Computed values

| Formula | Symmetry | Case | Method | Remark | net spin magnetization integrated over the cell [μ_B] | Largest single-site spin moment (m_max) [μ_B] |
|---|---|---|---|---|---|---|
| Li4Ca2MgSi2N6 | C2/m | Pt substituting for Li, 1 in 12 | LDA | - | 1 | 0.373 |
| CaPtF6 | R-3 | Ga substituting for Pt, 1 in 4 | PBEsol | - | 1 | 0.143 |
| α-Li3N | - | point defect O(N), 1/8 substitution | PBEsol | doubtful: the moment doesn't fit the electron count, so bands are partly filled on this k-mesh | 0.704 | 0.007 |
| orthorhombic Ca2GeO4 | Fddd | point defect Sb(Ge), 1/6 substitution | r²SCAN+D3(BJ)-ATM | - | 1 | 0.144 |